{"formula": "Ta guest atoms at the symmetric (101̄1)[12̄10] tilt boundary of hcp Ru", "case": "substituted for Ru, areal solute concentration 7.6 atoms/nm²", "xc": "r2SCAN", "minimum Ta-Ru distance [Å]": 2.59, "d_min(Ta-Ta) [Å]": 2.70, "Bader charge of the Ta solute [e]": 1.16, "dilation normal to the GB plane relative to the clean GB [Å]": 0.18}
{"formula": "extra sodium atom in CH₂-bridged organosilicate glass (SiCOH) with a CH₂ bridge fraction of 0.25", "case": "q = 0, ensemble mean over amorphous models, lowest-energy site in each", "xc": "DD-PBE0 on r²SCAN geometries", "remark": "not checked against measurements; the glass is a bond-switching model; charge or spin leaves the guest in some cells; an electronic state is unsure", "solution energy relative to a free Na atom [eV]": 0.20}
{"formula": "a free-standing (010) film of 3 cation layers cut from polar orthorhombic (Pca21) ZrO2", "case": "polar axis c, bare", "xc": "r²SCAN+rVV10", "remark": "not checked against measurements; it may have no barrier to the lower form; only metastable", "average metal–oxygen bond distance for O bonded to 2 cations on the side with the lower vacuum level [Å]": 1.99, "mean net Bader charge of O with 2 nearest-neighbor cations at the face with the lower E_vac [e]": -1.23, "average metal–oxygen bond distance for O bonded to 4 cations on the side with the lower vacuum level [Å]": 2.25, "mean net Bader charge of O with 4 nearest-neighbor cations at the face with the lower E_vac [e]": -1.37}
{"formula": "a-SiO₂ with an OH site density of 4.1 sites/nm²", "case": "reaction O-H* + Hf(NMe2)4 → O-Hf(NMe2)3* + HNMe2 (Hf(NMe2)4 = tetrakis(dimethylamido)hafnium) at a full inhibitor layer of 1,2,4-triazole (bound by triazole + OH* → C2H2N3* + H2O; 3.4 per nm²), simulation cell cross-section 1.45 nm²", "xc": "r²SCAN+rVV10", "remark": "not checked against measurements; one patch of a glass that a learned potential made; other bonds change too; the slab has a lower form", "E(adsorbed products) − E(separated reactants) [eV]": -2.02, "overall reaction energy, separated reactants to separated products [eV]": -1.55}
{"formula": "reaction H2* → 2 H* on Al-terminated RuAl(100) precovered with 14.9 F per nm²", "case": "cell cross-section 1.07 nm^2", "xc": "optB88-vdW//rev-vdW-DF2", "remark": "not checked against measurements; the surface itself rearranges", "reaction energy with each species adsorbed separately [eV]": -0.68}
{"formula": "stepped Mo(321) with one Mo atom at a depth of 0.7 Å replaced by B", "xc": "RPBE on rescaled rev-vdW-DF2 geometries", "remark": "the same calculation in rev-vdW-DF2 missed its lab check on pure metals", "substitutional incorporation energy (B source: gaseous BH₃ minus 3/2 H₂, Mo sink: crystalline Mo) [eV]": -0.22, "solute segregation energy (zero at the corresponding site 4.0 Å deep, negative where this site is more stable) [eV]": -1.36}
{"formula": "amorphous In-Ga-Zn oxide (In:Ga:Zn = 1:3:2)", "case": "O atom (of a hydroxyl; neighbours Ga at 1.86 Å (which has 4 O), In at 2.13 Å (5 O); H at 0.973 Å; 0.97 Å from the defect) at interstitial H (charge +1; as a hydroxyl; nearest metals Ga at 2.3 Å, Zn at 2.7 Å, In at 2.7 Å, Ga at 2.9 Å and In at 2.9 Å)", "xc": "LAK on r²SCAN geometries", "remark": "such values missed their lab check; a learned potential made the glass", "oxygen-17 quadrupolar coupling C_Q [MHz]": 7.11, "quadrupolar asymmetry": 0.87}
{"formula": "amorphous InGaZnO4 (cooled at 270 K/ps)", "case": "O atom (bonded to 2 Ga and 1 Zn; 3.91 Å from the defect) at an O vacancy (charge +2; the missing O was bonded to 2 Ga and 1 Zn; nearest metals Ga at 2.1 Å, Ga at 2.7 Å, Zn at 2.7 Å, Ga at 3.4 Å and Zn at 3.9 Å)", "xc": "r2SCAN", "remark": "such values missed their lab check; a learned potential made the glass", "oxygen-17 quadrupolar coupling C_Q [MHz]": 5.26, "quadrupolar asymmetry": 0.07}
{"formula": "gaseous SnH2(NMe2)2", "case": "name: bis(dimethylamido)dihydridotin", "xc": "ωB97M-V//ωB97X-D3(BJ)", "remark": "not checked against measurements", "vertical ionisation energy (VIE) [eV]": 7.91, "IP_ad [eV]": 7.21}
{"formula": "Si(111) with one Si-H bond per outermost atom, of which 7.8 per nm² are converted to Si-Br", "case": "recoil ejection of Br from the surface, T = 0 K, cell area A = 1.15 nm², E_recoil = 4.803 eV, outward and ⊥ surface, outermost Br bound to 1 surface Si, single trajectory", "xc": "r²SCAN molecular dynamics", "height gained by the bromine atom after 16.26 fs [Å]": 0.53, "height gained by the bromine atom after 35.26 fs [Å]": 1.06, "height gained by the bromine atom after 54.24 fs [Å]": 1.50, "height gained by the bromine atom after 82.06 fs [Å]": 2.00, "height gained by the bromine atom after 117.83 fs [Å]": 2.51}
{"formula": "Mo_6 cluster on the clean NiAl(110) surface", "case": "non-reacted adsorption configuration", "xc": "RPBE", "remark": "the same calculation in r2SCAN+rVV10 missed its lab check; a larger cell may hold a lower, longer shape", "energy of the heaped or upright form less the flat-lying form [eV]": 0.40}
{"formula": "polar Pca2₁ phase of HfO₂ with 6.25 cat.% Ti", "case": "film orientation (111), biaxial strain -1%, alloy model: one Hf₃₀Ti₂O₆₄ SQS, domain state: single, tensor axes: 1 = long axis, 3 = P direction from the fluorite reference", "xc": "LDA", "remark": "not checked against measurements", "elastic stiffness C11 [GPa]": 448, "elastic stiffness C22 [GPa]": 423, "elastic stiffness C33 [GPa]": 401, "elastic stiffness C23 [GPa]": 143, "elastic stiffness C13 [GPa]": 142, "elastic stiffness C12 [GPa]": 184}
{"formula": "ZrGa", "sg": "I41/amd", "case": "r2SCAN structure", "xc": "LAK + Boltzmann transport with a constant mean free path", "remark": "the same calculation in r2SCAN missed its lab check; the mean Hall coefficient's sign depends on the scattering that is assumed; so anisotropic that a polycrystal's value can lie far from the mean", "low-field ordinary Hall constant at 295 K for a field applied along the a direction (positive if hole-like) [×10⁻¹⁰ m³/C]": -0.067, "ordinary part of the weak-field Hall coefficient at 295 K for H//c (RH < 0 if electron-like) [×10⁻¹⁰ m³/C]": 0.098, "ordinary RH at 295 K (low-field limit, directional average, negative if electron-like) [×10⁻¹⁰ m³/C]": -0.012}
{"formula": "As + Xe system (two neutral atoms in free space)", "case": "head-on impact, CM-frame energies, lowest electronic state obtained", "xc": "scalar-relativistic PBE0", "remark": "not checked against measurements", "r_min(E = 1000 eV) [Å]": 0.673, "r_min(E = 3000 eV) [Å]": 0.4736}
{"formula": "the gas-phase dissociative electron attachment e⁻ + WCl3Br2 → WCl2Br2⁻ + Cl", "xc": "PBE0-D3(BJ)//ωB97X-D3(BJ)", "remark": "not checked against measurements", "thermochemical threshold Eth(0 K) [eV]": 0.54}
{"formula": "amorphous In-Ga-Zn oxide (In:Ga:Zn = 1:1:2)", "case": "Ga atom (bonded to 4 O; 3.65 Å from the defect) at an O vacancy holding one H (charge -1; as H on metal; the missing O was bonded to 2 Ga and 1 Zn; nearest metals In at 1.8 Å, Zn at 2.1 Å, Ga at 2.7 Å, In at 3.0 Å and Ga at 3.1 Å)", "xc": "LAK on r²SCAN geometries", "remark": "such values missed their lab check; a learned potential made the glass; it may ionize in a larger cell; metals trap two of the electrons, and in HSE06 such forms are almost never as stable as charge +1", "⁷¹Ga quadrupole coupling C_Q (eQV_zz/h) [MHz]": -32.4}
{"formula": "4H-SiC", "sg": "No. 186", "case": "Clᵢ defect", "xc": "r²SCAN with HSE06 band edges", "remark": "a lower state may be missing", "q_max (stable charge states) [e]": 1, "lower end of the stable charge-state range [e]": -1}
{"formula": "wurtzite GaN", "sg": "P63mc", "case": "Ag on Ga's site, in its lowest form at each charge", "xc": "DD-r²SCAN", "remark": "not checked against measurements", "defect relaxation volume in charge state -1 at EF = E_VBM [Å3]": 8.1, "relaxation volume in charge state -1 with the Fermi level at the conduction band minimum [Å3]": 2.0, "slope of defect formation energy vs. (001) biaxial tensile strain, charge state -1, Fermi level at VBM [meV/%]": -187, "dE_f/dε (uniaxial stress ∥ [100], tensile ε > 0, q = -1, EF = E_VBM) [meV/%]": -63}
{"formula": "interstitial O near the interface of amorphous Al2O3 on amorphous InGa3Zn2O8", "case": "1.2 Å into the amorphous Al2O3 from interface 2, bonded to 1 Ga + 1 O + 1 Zn at charge +2, bonded to 2 Al + 1 Zn at charge -2, Fermi level at the VBM of amorphous InGa3Zn2O8, against O2 molecules", "xc": "HSE06", "remark": "one site in one model; its depth differs with its charge; not checked against measurements", "formation energy of the defect with charge q = +2 [eV]": -0.40, "formation energy of the defect with charge q = +1 [eV]": 0.09}
{"formula": "amorphous gallium-zinc oxide (2:1 Ga:Zn)", "case": "O atom (bonded to 3 Ga; 3.11 Å from the defect) at interstitial H (charge -1; as a hydroxyl; nearest metals Ga at 2.5 Å, Ga at 2.5 Å, Zn at 2.9 Å, Ga at 3.0 Å and Ga at 3.2 Å)", "xc": "r2SCAN", "remark": "not checked against measurements; a learned potential made the glass; metals trap two of the electrons, and in HSE06 such forms are almost never as stable as charge +1; includes a lasting rearrangement of the glass; without the cell's charged background, about 0.2 eV higher per unit of positive charge; with the core hole its sign may differ", "initial-state chemical shift of the O 1s binding energy from its mean in the defect-free film [eV]": 0.14, "initial-state chemical shift of the O 1s XPS binding energy from the same atom's defect-free value [eV]": -0.71}
{"formula": "Si–N bond rupture upon H₃PO₄ attack on the silicon nitride model compound Si(NH₂)₃-NH₂ in aqueous media", "case": "associative pathway, 3 additional explicit waters, etchant concentration 1 mol/L", "xc": "PBE0-D3(BJ)/SMD//B3LYP-D4", "remark": "this method missed its lab check", "ΔG‡ for Si-O bond formation via TS3 measured from the separated reactants at 25 °C [kJ/mol]": -46.6, "free energy of the adduct INT4 relative to the isolated reactants at 25 °C [kJ/mol]": -83.4, "ΔG_TS4 relative to the sum of the isolated reactants (Si-N scission, T = 25 °C) [kJ/mol]": -49.1, "free energy of the product complex with respect to the isolated reactants at 25 °C [kJ/mol]": -92.5}
{"formula": "TiSi", "sg": "No. 62", "case": "free-standing [100] NW (diameter 0.59 nm), 12 atoms/cell, cell formula Ti₆Si₆", "xc": "RPBE on rescaled r²SCAN geometries", "remark": "not checked against measurements; partly reconstructed from the ideal cut", "formation energy per atom relative to the parent bulk crystal at 0 K [eV per atom]": 1.215, "energy relative to bulk, normalised to the nominal surface area (T = 0 K) [J/m^2]": 1.90}
{"formula": "NiSi", "sg": "No. 62", "case": "MnP-type phase, cell edges b < a < c, stretched along [011] with zero transverse and shear stresses", "xc": "RPBE", "remark": "not checked against measurements; the functionals may not fail in the same way; not well converged with the k-mesh, so an early peak may not be real", "engineering tensile strain at peak stress [%]": 7.5}
{"formula": "a-Si₃N₄ with an areal density of 4.3 per nm² for NH₂ and 4.3 per nm² for NH", "case": "reaction [C5HF6O2]* + MoCl5 → Cl* + [C5HF6O2]MoCl4 at a full inhibitor layer of hexafluoroacetylacetone (enol) (bound by Hhfac + NH2* → C5HO2F6* + NH3; 1.7 per nm²), less one molecule per cell,, simulation cell cross-section 1.16 nm²", "xc": "r²SCAN+rVV10", "remark": "not checked against measurements; its edge-sharing tetrahedra may be unusually reactive; one patch of a glass that a learned potential made; other bonds change too; the slab has a lower form", "E(adsorbed products) − E(separated reactants) [eV]": -1.25, "overall reaction energy, separated reactants to separated products [eV]": -0.23}